DFT results

Calculations on TiCl4 adsorbed on a clean amorphous HfO2 surface (intact molecule, surface coverage 0.84 nm^-2) with r2SCAN+rVV10 (remark: partly dissociated, with a bond stretched by over 18%; one small patch, and a learned potential made the glass) yield a shortest bond from adsorbate Cl to surface Hf of 2.54 Å, a shortest bond from adsorbate Ti to surface O of 1.84 Å and a largest change in Ti-Cl bond length on adsorption of 0.462 Å.